- corundum (aluminum(III) oxide), Zn replacing Al, charge 0, spin 1/2, about C1 symmetry, nucleus: O with 4 Al at 1.86 to 1.99 Å, 2.65 Å from the atom with the most spin: r2SCAN on HSE06 geometries (remark: in a test radical the isotropic part was over 25% off the all-electron value) ¹⁷O hyperfine coupling (A$_{xx}$ + A$_{yy}$ + A$_{zz}$)/3 -6.74 MHz, electron–nuclear dipolar coupling constant T for ¹⁷O (A∥ = A$_{iso}$ + 2T) -7.54 MHz
- wurtzite zinc monoxide (P6$_3$mc), Mg–vacancy complex ($\mathrm{Mg_{Zn}}$–$\mathrm{V_{Zn}}$), charge 0, spin 1, about C1 symmetry, nucleus: O with 3 Zn at 2.01 Å, with the most spin: DD-PBE0 on HSE06 geometries ¹⁷O hyperfine coupling (A$_{xx}$ + A$_{yy}$ + A$_{zz}$)/3 -26.1 MHz, electron–nuclear dipolar coupling constant T for ¹⁷O (A∥ = A$_{iso}$ + 2T) -61.3 MHz, oxygen-17 quadrupole coupling constant (QCC) -12.8 MHz, integrated spin magnetization in the atom's Voronoi volume 0.833 electrons
- m-zirconium(IV) oxide, Fe replacing Zr, charge +1, spin 5/2, about C1 symmetry, nucleus: O with 1 Fe at 1.87 Å and 2 Zr at 2.11 Å, 1.87 Å from the atom with the most spin: r2SCAN on HSE06 geometries (remark: in a test radical the isotropic part was over 25% off the all-electron value) ¹⁷O hyperfine coupling (A$_{xx}$ + A$_{yy}$ + A$_{zz}$)/3 -3.93 MHz, electron–nuclear dipolar coupling constant T for ¹⁷O (A∥ = A$_{iso}$ + 2T) 2.63 MHz
- Si2N2O (Cmc21), B on Si's site, charge 0, spin 1/2, about C1 symmetry, nucleus: O with 2 Si at 1.62 to 1.64 Å, 2.77 Å from the atom with the most spin: r2SCAN on HSE06 geometries (remark: in a test radical the isotropic part was over 25% off the all-electron value) ¹⁷O hyperfine coupling (A$_{xx}$ + A$_{yy}$ + A$_{zz}$)/3 -4.14 MHz, electron–nuclear dipolar coupling constant T for ¹⁷O (A∥ = A$_{iso}$ + 2T) -4.46 MHz